Computed values

Compound; Space group; Case; Functional; Remark; Result; observed
monoclinic Ca2AgCu2; C2/c, #15; (010) face, 8.4 Å slab; r2SCAN+D3(BJ); -; surface energy σ 1.06 J/m²; -
YRh4Ga2Al; R-3m; neutral Rh vacancy (14-fold site), 32-atom cell, from the pure elements; SOGGA; doubtful: it includes the strain energy of another functional's geometry; energy of formation 2.34 eV; -
tetragonal Pt4Ni5; I4/mmm, #139; -; EAM (force field); -; "arithmetic mean of the Voigt and Reuss shear moduli 56.55 GPa; E_VRH 155.4 GPa; elastic tensor component C11 301.3 GPa; elastic tensor component C12 127.5 GPa; elastic tensor component C13 181.8 GPa; elastic tensor component C33 261.1 GPa"; -
tetragonal ZnIn2SnSb4; I-42m, #121; (100) face, 6.4 Å slab; DFT (LDA); -; E_vac − E_VBM 4.87 eV; -
ε-Cu3Sn; Pmmn, #59; (001) face, 9.6 Å slab; r2SCAN+SOC; -; workfunction 4.44 eV; -
Cd2P2O7; P-1; neutral P vacancy (site 2 of 2), 44-atom cell; r2SCAN+D4; -; "net spin magnetic moment per cell 3 Bohr magnetons; highest spin magnetic moment among all atomic sites 0.881 Bohr magnetons"; -
orthorhombic CuInS2; Pna21, #33; (010) face, 11.6 Å slab; HISS; -; E_vac − E_VBM 6.30 eV; CuInS2 (I-42d): ionisation energy = 5.05 eV
Ti7Ni3; P63mc; (10-10) surface, 13.5 Å film; r2SCAN+rVV10; -; calculated electronic band gap 0.00 eV; -